{"formula": "SrGaAlSe4", "sg": "P4/nbm", "case": "(100) surface, 11.5 Å film", "xc": "DFT (LDA)", "electron affinity χ [eV]": 4.21}
{"formula": "indium gallium phosphide In4GaP5", "sg": "#119", "case": "(100) facet, 8.2 Å thick film", "xc": "r²SCAN+D3(BJ)", "ionisation energy [eV]": 5.40}
{"formula": "cesium potassium uranium bromide CsKUBr6", "sg": "#216", "xc": "DFT-r2SCAN", "maximum local spin moment [Bohr magnetons]": 2.135}
{"formula": "intermetallic Ir5Co", "sg": "#10", "xc": "DFT-r2SCAN", "optical reflectivity at a wavelength of 589 nm [%]": 75.78, "n at 589 nm": 3.098, "extinction coefficient κ (λ = 589 nm)": 5.864, "n at 193 nm": 0.859, "extinction coefficient κ (λ = 193 nm)": 2.030}